DFT results

When Ti₄Ru₆Bi₂SbAs in Cm is calculated with hybrid DFT (HSE06), the average nearest-neighbor distance around Sb (CN = 11) is 2.873 angstrom and the average nearest-neighbor distance around As (CN = 11) is 2.815 angstrom.